Crystal & Case & Functional & Remark & ΔV (top vacuum − bottom vacuum) [mV] & Interlayer C-mode frequency (rigid-layer approximation) [cm^-1] & Layer-breathing phonon frequency with the layers treated as rigid [cm^-1] \\
\hline
bilayer of GaSe-type Ga2SSe (S-Ga-Ga-Se from the bottom) on ZrS2 in AbC BccB stacking & site letters run upward, cations lowercase and anions uppercase, layers constrained to equal in-plane lattice constants & rev-vdW-DF2 & not checked against measurements & 282.1 & 13.3 & 33.1 \\